Relaxed structures from a DFT study of the gas-phase ligand exchange NbH2F3 + SiH4 → NbH3F2 + SiH3F

They can include metastable forms and fragments. Learned potentials proposed many of the starting structures.

The products' complex (3 F, 6 H, 1 Nb and 1 Si atoms, singlet), relaxed in ωB97X-D3(BJ):
11
pbc="F F F"
Nb 1.327 -0.145 0.657
F -1.108 -0.18 0.737
F 0.958 1.48 1.472
F 0.999 -1.946 0.946
H 2.579 0.044 -0.484
H 2.979 -0.202 1.162
Si -1.977 0.148 -0.618
H -1.679 -0.914 -1.599
H 0.889 0.111 -1.004
H -1.577 1.489 -1.083
H -3.39 0.114 -0.184
